Calculated properties

compound  system  theory  remark  result
reaction MoCp(CO)(NO)* → MoCp(CO)* + NO* on Mo(321)  -  harmonic transition-state theory on optB88-vdW//rev-vdW-DF2  the same calculation in rev-vdW-DF2 missed its lab check on barriers; the barrier may be far too high, as the path may not begin at the reactant's lowest pose  log10 of the forward rate coefficient in s⁻¹ at 200 °C 6.4; log10 of the forward rate coefficient in s⁻¹ at 300 °C 7.5; log10 of the forward rate coefficient in s⁻¹ at 400 °C 8.4; common logarithm of the rate constant of the back reaction in s⁻¹ per site, at 300 °C and unit coverages 4.6
unsupported (0001) slab of corundum-type α-Al2O3 (space group R-3c) containing 8 cation layers  orientation referred to a 4.8 Å × 4.8 Å × 13.0 Å cell, in-plane strain εxx = εyy = +2%, uncovered faces  r2SCAN+rVV10  not checked against measurements  d_1,2 (cation layers numbered from the surface, mean of both surfaces) 1.677 Å; d_2,3 (cation layers numbered from the surface, mean of both surfaces) 2.211 Å; d_3,4 (cation layers numbered from the surface, mean of both surfaces) 2.160 Å; d_4,5 (cation layers numbered from the surface, mean of both surfaces) 2.126 Å